DFT results

hexagonal gallium tin antimonide (GaSnSb) (P6₃mc, No. 186); r2SCAN+rVV10; formation energy -0.09 eV per atom
Cu3SiO5 (I-42m); DFT (r2SCAN); formation energy -1.48 eV per atom
hexagonal intermetallic Zr₂Nb₂Mn₃ (P6/mmm, No. 191); DFT (r2SCAN); formation energy -0.08 eV per atom
orthorhombic zirconium silver silicide (ZrAg₃Si) (Cmcm, No. 63); DFT (r2SCAN); formation energy -0.15 eV per atom
orthorhombic potassium strontium fluoride (K₃SrF₅) (Cmc2₁, No. 36); r2SCAN+rVV10; formation energy -3.39 eV per atom
rhombohedral MgGe₂Bi₂ (R-3m, No. 166); r2SCAN+rVV10; formation energy 0.07 eV per atom
rhombohedral Ba₂AsI (R-3m, No. 166); hybrid DFT (HSE06); formation energy -1.68 eV per atom
monoclinic SrPrMn₂O₅F (P2₁, No. 4); DFT (r2SCAN); formation energy -2.93 eV per atom